Calculated properties

When lithium palladium oxide (Li₂PdO₂) (space group Immm) (-2.25% uniaxial strain along [010]) is calculated with PBE0@PBE, the computed minimum direct band gap is 4.502 eV.

When a sheet of ZrSSe is calculated with r²SCAN+rVV10, the computed electronic band gap is 1.03 eV.

We ran DFT-PBEsol on ZrNi₂GeN₄ (space group Cm) (on the lattice of Pb2ZrGeN4) and found that its mean density of states in a window of roughly ±0.2 eV centred on EF is 0.584 states/eV per atom, its spin polarisation in the vicinity of the Fermi level is 2.28 % and its largest local magnetic moment (spin contribution) is 0.707 μB.

When strontium magnesium titanium oxide (SrMgTi₂O₆) (space group I-42m) is calculated with DFT-PBEsol, the lowest optical phonon frequency at Γ (imaginary shown as negative) is -172.0 cm⁻¹.

We ran PBE+U on calcium zinc chromium oxide (CaZn₃Cr₄O₁₂) (space group Im-3) and found that its largest local magnetic moment (spin contribution) is 2.270 μB.

We ran rev-vdW-DF2 on Pb2SnO3 (space group P21/m) (-3.6% uniaxial strain along [100]) and found that its a-axis lattice constant is 4.815 Å, its lattice constant b is 3.958 Å, its c-axis length is 12.04 Å, its mass density is 8.413 g/cm³, its average nearest-neighbor distance is 2.266 Å and its minimum distance from Pb to its nearest neighbors is 2.329 Å.

When W2Mo2S7Se (space group Pm) (-2.4% biaxial strain in the (001) plane, other dimensions held) is calculated with HSE06@PBE, the computed electronic band gap is 1.44 eV.

When gray selenium (Se) (+6.75% shear strain between [1-100] and [0001]) is calculated with PBE+D3(BJ), the electron effective mass is 0.10 m₀.

We ran PBEsol+D3 on ordered Zn₀.₂₅Cd₀.₇₅O (space group P-43m) and found that its volume is 15.0 Å³ per atom.

We ran HSE06@PBE on SiO2 (space group C2/c) and found that its computed electronic band gap is 7.41 eV. Experiment gives SiO2 (hexagonal, P3121) a band gap of 8.9 eV (direct).

We ran PBE+D3(BJ) on rhenium molybdenum sulfide (ReMoS₄) (space group P-3m1) and found that its enthalpy of formation is -0.69 eV per atom.

We ran DFT (r2SCAN) on indium antimonide (InSb) (space group P6₃/mmc) and found that its enthalpy of formation is -0.02 eV per atom. Experimentally, InSb (F-43m) has a formation enthalpy of -30.5 kJ/mol (298.15 K).

We ran DFT-PBEsol on WTiO4 (space group Imm2) and found that its Debye temperature from elastic wave velocities is 334.3 K.

We ran DFT-PBEsol on hafnium chromium nitride (HfCrN₂) (space group P-6m2) and found that its mass density is 10.82 g/cm³, its average nearest-neighbor distance is 2.124 Å, its a-axis lattice constant is 2.985 Å, its c-axis length is 5.141 Å and its mean Cr-site bond distance (CN = 6) is 2.098 Å.

When SbNbCl₈ (space group C2/m) (at 2 GPa) is calculated with vdW-DF-cx, the volume is 24.5 Å³ per atom.

We ran DFT (LDA) on intermetallic NiCu₂ (space group Fm-3m) and found that its volume is 12.5 Å³ per atom.

We ran DFT-PBEsol on titanium tin sulfide (TiSn₃S₈) (space group R-3m) (+2% uniaxial strain along [1-100]) and found that its strain-induced change in total energy is 1.542 meV per atom and its axial stress under uniaxial loading (tensile positive) is 1.211 GPa.

When rutile MoO2 (space group P42/mnm) is calculated with DFT (r2SCAN), the N(EF) is 0.181 states/eV per atom, the spin polarisation in the vicinity of the Fermi level is 100 % and the largest local magnetic moment (spin contribution) is 1.160 μB.

We ran r²SCAN+rVV10 on a freestanding sheet of InSbSe₂Te (remark: doubtful) and found that its IP is 5.83 eV.

When CoNi₂GeAl₂ (space group P4mm) is calculated with PET-OMat-S (machine-learned potential), the volume is 12.1 Å³ per atom.

We ran DFT-PBE on gadolinium gallium oxide (GdGa₃O₆) (space group C2/m) and found that its lowest optical phonon frequency at Γ (imaginary shown as negative) is 66.79 cm⁻¹.

We ran DFT-PBE on lanthanum ruthenium aluminum oxide (La₂RuAlO₆) (space group C2/m) and found that its volume is 12.0 Å³ per atom.

We ran DFT (r2SCAN) on Ti5MoN6 (space group C2/m) (-1.2% uniaxial strain along [001]) and found that its volume is 9.6 Å³ per atom.

We ran PET-OMAD-S (machine-learned potential) on ZrSiC₂ (space group P6₃mc) and found that its lowest optical phonon frequency at Γ (imaginary shown as negative) is 59.88 cm⁻¹.